Simulation summary

| Crystal | Symmetry | Functional | Result |
|---|---|---|---|
| CsPuCl6 | P-31c | r²SCAN+rVV10 shifted to the HSE06 gap | real part of the refractive index at 589 nm with the electric field perpendicular to c 1.97; real part of the refractive index for E ∥ c at 589 nm 1.96 |
| C22H18Cl2N2Pd | P-1 | r²SCAN+rVV10 shifted to the HSE06 gap | refractive index n for 589 nm light polarised nearly normal to the b–c plane 1.67; principal refractive index at 589 nm (35° from b) 1.93; 589 nm refractive index for polarization 23° off the c-axis 2.04 |
| Ba5OS4 | I4 | r²SCAN+rVV10 shifted to the HSE06 gap | real part of the refractive index at 589 nm with the electric field perpendicular to c 2.17; real part of the refractive index for E ∥ c at 589 nm 2.18 |
| Ni(NO3)2·4H2O | P-1 | r²SCAN+U+rVV10 shifted to the HSE06 gap | 589 nm refractive index for polarization 40° off the c-axis 1.46; principal refractive index at 589 nm (43° from b) 1.69; refractive index at 589 nm in a direction 26° from the a axis 1.72 |